amorphous Ga–Ge–Te–Se (11 at.% Ga, 19 at.% Ge, 58 at.% Te and 12 at.% Se) by r2SCAN+rVV10 (remark: a learned potential made the glass) → density ρ 5.263 g/cm3, elastic modulus 22.137 GPa, average coordination number 2.770, mean nearest-neighbour bond distance 2.630 Å, formation energy -0.085 eV/atom
Co–Ta–P glass (77 at.% Co, 14 at.% Ta and 9 at.% P) by r2SCAN meta-GGA (remark: a learned potential made the glass; some cells are partly ordered) → density ρ 10.4 g/cm3
amorphous As24Sb7Se69 by r2SCAN+rVV10 (remark: a learned potential made the glass) → density ρ 4.53 g/cm3
Ni–Ta–Si glass (68 at.% Ni, 5 at.% Ta and 27 at.% Si) by r2SCAN meta-GGA (remark: a learned potential made the glass) → density ρ 8.365 g/cm3, average coordination number 12.003, mean nearest-neighbour bond distance 2.498 Å, formation energy -0.376 eV/atom
amorphous Ga0.6Zn0.4Ox by r2SCAN+rVV10 (remark: a learned potential made the glass) → density ρ 5.212 g/cm3, elastic modulus 99.594 GPa, mean number of nearest neighbours around a cation 4.292, mean nearest-neighbour bond distance 1.916 Å, formation energy -1.846 eV/atom
Ni–Ca–W–P glass (67 at.% Ni, 16 at.% Ca, 5 at.% W and 12 at.% P) by r2SCAN meta-GGA (remark: a learned potential made the glass) → density ρ 6.84 g/cm3
amorphous Sn0.72Ga0.28Ox by r2SCAN+rVV10 (remark: a learned potential made the glass) → density ρ 6.28 g/cm3
amorphous As–Te–Se (16 at.% As, 6 at.% Te and 78 at.% Se) by r2SCAN+rVV10 (remark: a learned potential made the glass) → density ρ 4.420 g/cm3, elastic modulus 12.670 GPa, average coordination number 2.180, mean nearest-neighbour bond distance 2.420 Å, formation energy 0.049 eV/atom